First-principles data

compound  system  theory  remark  result
amorphous Si3N4 bearing 4.3 fluorine atoms and 4.3 NH groups per square nanometer  reaction N-H* + MoF6 → N-MoF5* + HF, 1.16 nm² cell  r2SCAN+rVV10  this method missed its lab check on barriers; its edge-sharing tetrahedra may be unusually reactive; one patch of a glass that a learned potential made; the slab has a lower form  activation barrier (from the adsorbed state) 1.04 eV; transition-state energy (relative to the separated reactants) 0.41 eV
bare C54-TiSi2(001)  reaction Hf(NMe2)4 → C8H23HfN4* + H* (by C-H scission; Hf(NMe2)4 = tetrakis(dimethylamido)hafnium), 1.57 nm² cell  r2SCAN+rVV10  this method missed its lab check on barriers; the slab has a lower form  activation barrier (from the adsorbed state) 1.02 eV; transition-state energy (relative to the separated reactants) -2.46 eV
methylated amorphous SiO2 (a model of SiOCH), with 2.8 Si-CH3 and 1.4 OH per nm², carrying the product of O-H* + Ru(PhEt)(Et-chd) → O-Ru(PhEt)(Et-chd·H)*  reaction Ru(PhEt)(Et-chd·H)* + H2 → Ru(Et-chd·H)(H2)* + PhEt (with further changes of bonds), 1.45 nm² cell  rev-vdW-DF2//r2SCAN+rVV10  not checked against measurements; a lower path may exist; a structure isn't fully relaxed; an unconfirmed saddle; one patch of a glass that a learned potential made; the saddle may be that of another motion; the slab may have a lower form  activation barrier (from the adsorbed state) 1.32 eV; transition-state energy (relative to the separated reactants) 1.25 eV
otherwise clean Si(001)-2×1 with rebonded SB steps  reaction CH3* + H* → CH4(g) (recombinative desorption) at two neighbouring rebonded atoms at a step's foot (Si-CH3 and Ge-H), 4.73 nm² cell  r2SCAN+rVV10  this method missed its lab check on barriers; its electronic state is in doubt; the steps were kept buckled, though a level form with spins is lower in some methods  activation barrier 2.58 eV
non-crystalline Ta2O5 with 4.7 surface OH groups per square nanometer  reaction O-H* + hexyne → O-(hexyne·H)* (hexyne = 3-hexyne), 1.27 nm² cell  ωB97M-V//r2SCAN+rVV10  r2SCAN+rVV10 missed its lab check on barriers; a lower path may exist; one patch of a glass that a learned potential made; the saddle may be that of another motion; the slab has a lower form  activation barrier (from the adsorbed state) 1.62 eV; transition-state energy (relative to the separated reactants) 0.63 eV
bare β-Mo2N(001)  etch step HBr(g) → Br (on 2 Mo) + H (on 1 N) (HBr splitting its H-Br bond, starting over Mo and N), 1.44 nm² cell  RPBE//r2SCAN+rVV10  not checked against measurements; its electronic state is in doubt; r2SCAN+rVV10's magnetism here may be an artefact; the surface is metastable, as it has a lower form  activation barrier (from the adsorbed state) 0.03 eV; transition-state energy (relative to the separated reactants) 0.10 eV; reverse barrier 1.30 eV; overall barrier (largest rise from any state to a later one) 0.10 eV
H-covered Si(100)-(2×1) at 1 ML (one H per dimer atom)  reaction Si-H* + MoOCl4 → Si-MoOCl3* + HCl (ligand exchange on a hydrogen-ended surface), 1.18 nm² cell  HSE06-D3(BJ)//r2SCAN+rVV10  not checked against measurements; a higher saddle may lie on the way; a more strongly bound state lies off this path; its electronic state is in doubt; the path was followed in a higher electronic state  activation barrier (from the adsorbed state) 0.88 eV; overall barrier (largest rise from any state to a later one, desorption included) 0.88 eV
non-crystalline TiO2 with 4.1 surface OH groups per square nanometer  reaction O-H* + Si(nPr)(OMe)3 → O-Si(nPr)(OMe)2* + MeOH (Si(nPr)(OMe)3 = trimethoxy(propyl)silane), 1.46 nm² cell  optB88-vdW//r2SCAN+rVV10  r2SCAN+rVV10 missed its lab check on barriers; one patch of a glass that a learned potential made; the saddle covers only part of the step; the saddle may be that of another motion  activation barrier (from the adsorbed state) 0.57 eV; transition-state energy (relative to the separated reactants) -0.92 eV